{"formula": "InGaSe2", "case": "atomically thin sheet", "xc": "MACE-MPA-0+D3(BJ) (machine-learned potential)", "lowest optical phonon at the zone centre (negative if imaginary) [cm⁻¹]": 48.01}
{"formula": "In3ScAl2N6", "sg": "P31m", "case": "uniaxial strain ε = -0.8% along [11-20]", "xc": "GGA-PBE", "lowest optical phonon at the zone centre (negative if imaginary) [cm⁻¹]": 129.0}
{"formula": "PbSi4Ge5", "sg": "I-4m2", "xc": "GFN1-xTB (tight binding)", "lowest optical phonon at the zone centre (negative if imaginary) [cm⁻¹]": 34.09}
{"formula": "SiSn", "sg": "P63mc", "xc": "CHGNet 0.3.0 (machine-learned potential)", "lowest optical phonon at the zone centre (negative if imaginary) [cm⁻¹]": -30.02}
{"formula": "trigonal Te", "sg": "P3121", "xc": "PET-OMAD-S+D3(BJ) (machine-learned potential)", "remark": "doubtful", "lowest optical phonon at the zone centre (negative if imaginary) [cm⁻¹]": 48.94}
{"formula": "ScInN2", "sg": "P-3m1", "xc": "PET-OMat-S (machine-learned potential)", "lowest optical phonon at the zone centre (negative if imaginary) [cm⁻¹]": 73.33}
{"formula": "Na2TaNbO6", "sg": "R-3", "xc": "GGA-PBE", "lowest optical phonon at the zone centre (negative if imaginary) [cm⁻¹]": -128.7}
{"formula": "MgZnO2", "sg": "R3m", "case": "under biaxial strain of -2.25% in the (10-10) plane, other dimensions fixed", "xc": "GGA-PBEsol", "lowest optical phonon at the zone centre (negative if imaginary) [cm⁻¹]": 109.6}
{"formula": "gallium antimonide", "case": "uniaxial strain ε = +0.8% along [001]", "xc": "PBE+D3", "lowest optical phonon at the zone centre (negative if imaginary) [cm⁻¹]": 212.7}
{"formula": "HfPtS4", "sg": "P2/m", "case": "+1.6% biaxial strain in the (100) plane", "xc": "PBE+D3(BJ)", "lowest optical phonon at the zone centre (negative if imaginary) [cm⁻¹]": -78.73}
{"formula": "WMoS2Se2", "sg": "P3m1", "case": "+1% isotropic strain within the (0001) plane", "xc": "PBE+D3(BJ)", "lowest optical phonon at the zone centre (negative if imaginary) [cm⁻¹]": 18.57}
{"formula": "niobium diselenide", "case": "atomically thin sheet, in-plane ε_xx = ε_yy = +1%", "xc": "PET-MAD-S 1.6 (machine-learned potential)", "lowest optical phonon at the zone centre (negative if imaginary) [cm⁻¹]": 110.1}
{"formula": "silicon-II", "case": "uniaxial strain ε = -1.2% along [110]", "xc": "GFN1-xTB (tight binding)", "lowest optical phonon at the zone centre (negative if imaginary) [cm⁻¹]": 133.6}
{"formula": "TlAlO2", "sg": "Fd-3m", "xc": "GGA-PBEsol", "lowest optical phonon at the zone centre (negative if imaginary) [cm⁻¹]": -181.7, "mean electronic relative permittivity": 5.415, "long-wavelength refractive index (mean over directions)": 2.327, "birefringence (extraordinary less ordinary index)": 0.000}
{"formula": "w-boron nitride", "case": "under biaxial strain of +1.5% in the (0001) plane, other dimensions fixed", "xc": "GFN1-xTB (tight binding)", "lowest optical phonon at the zone centre (negative if imaginary) [cm⁻¹]": 452.5}
{"formula": "zinc(II) oxide", "case": "uniaxial strain ε = -0.8% along [1-100]", "xc": "GGA-PBE", "lowest optical phonon at the zone centre (negative if imaginary) [cm⁻¹]": 89.66}
{"formula": "VCr2N3", "sg": "P-6m2", "xc": "SevenNet-0 (machine-learned potential)", "lowest optical phonon at the zone centre (negative if imaginary) [cm⁻¹]": 135.8}
{"formula": "ZnCdS2", "sg": "P4/mmm", "xc": "GGA-PBE", "lowest optical phonon at the zone centre (negative if imaginary) [cm⁻¹]": -88.63}
{"formula": "PTO", "sg": "Amm2", "xc": "GGA-PBE", "lowest optical phonon at the zone centre (negative if imaginary) [cm⁻¹]": 62.43}
{"formula": "Cd3SSeTe", "sg": "P3m1", "xc": "SevenNet-0 (machine-learned potential)", "lowest optical phonon at the zone centre (negative if imaginary) [cm⁻¹]": 28.85}
{"formula": "In3P2Sb", "sg": "I-4m2", "xc": "SevenNet-l3i5 (machine-learned potential)", "lowest optical phonon at the zone centre (negative if imaginary) [cm⁻¹]": 52.83}
{"formula": "Mg2GeSiN4", "sg": "Pc", "xc": "SevenNet-0 (machine-learned potential)", "lowest optical phonon at the zone centre (negative if imaginary) [cm⁻¹]": 164.7}
{"formula": "CaPd2As2", "sg": "I4/mmm", "case": "-4.5% isotropic strain within the (001) plane", "xc": "DFT-LDA", "lowest optical phonon at the zone centre (negative if imaginary) [cm⁻¹]": 64.48}
{"formula": "Mg4CGe", "sg": "P4/mmm", "xc": "GGA-PBE", "lowest optical phonon at the zone centre (negative if imaginary) [cm⁻¹]": 122.9}
{"formula": "SnSi9", "sg": "I-4m2", "case": "uniaxial strain ε = -0.5% along [001]", "xc": "PET-MAD-S 1.6 (machine-learned potential)", "lowest optical phonon at the zone centre (negative if imaginary) [cm⁻¹]": 78.06}
{"formula": "AlBN2", "sg": "P3m1", "case": "+2.4% [0001] uniaxial strain, lateral dimensions fixed", "xc": "GGA-PBEsol", "lowest optical phonon at the zone centre (negative if imaginary) [cm⁻¹]": 301.6, "mean electronic relative permittivity": 5.030, "long-wavelength refractive index (mean over directions)": 2.243, "birefringence (extraordinary less ordinary index)": 0.040}
{"formula": "rubidium tetrachloropalladate", "sg": "P4/mmm", "xc": "r²SCAN", "lowest optical phonon at the zone centre (negative if imaginary) [cm⁻¹]": 70.02}
{"formula": "ScLuF6", "sg": "P2/m", "case": "cell parameters taken from YLuF6", "xc": "GGA-PBEsol", "lowest optical phonon at the zone centre (negative if imaginary) [cm⁻¹]": -134.1, "mean electronic relative permittivity": 2.620, "long-wavelength refractive index (mean over directions)": 1.619}
{"formula": "antifluorite magnesium stannide", "sg": "Fm-3m", "case": "[001], [110] shear strain component = +1.5%", "xc": "optB88-vdW", "lowest optical phonon at the zone centre (negative if imaginary) [cm⁻¹]": 179.2}
{"formula": "wurtzite boron phosphide", "xc": "revPBE+D3(BJ)", "lowest optical phonon at the zone centre (negative if imaginary) [cm⁻¹]": 218.2}
{"formula": "CdPbS2", "sg": "P3m1", "case": "cell parameters taken from CdHgS2", "xc": "GGA-PBE", "lowest optical phonon at the zone centre (negative if imaginary) [cm⁻¹]": -30.81}
{"formula": "molybdenum disulphide", "case": "atomically thin sheet, in-plane ε_xx = ε_yy = +1%", "xc": "MACE-MPA-0+D3(BJ) (machine-learned potential)", "lowest optical phonon at the zone centre (negative if imaginary) [cm⁻¹]": 253.5}